Calculated properties

thermal ALD of Ni2Al3 on Al-terminated Ni2Al3(10-11) from Ni(iPr-amd)2, then Al(CH3)2Cl, then H2, doses: 10 Pa for 2 s then 100 Pa for 10 s then 100 Pa for 10 s, with 5 s purges, iPr-amd: N,N'-diisopropylacetamidinate / a mean-field microkinetic model on r2SCAN+rVV10//rev-vdW-DF2 (worse than guessing on published processes) (remark: this model missed its lab check; the precursor already loosens a ligand as it lands; the model has no sink for the precursor's carbon, so any that stays limits growth; saturation is unsure, as dense layers rebuild the surface; the cycles deposit an excess of the co-reactant's metal, with solid AlN favoured; the co-reactant alone keeps depositing its own metal) / net Al atom uptake per ALD cycle at 300 °C 1.1 atoms/nm² / net Ni atom uptake per ALD cycle at 300 °C 0.00 atoms/nm²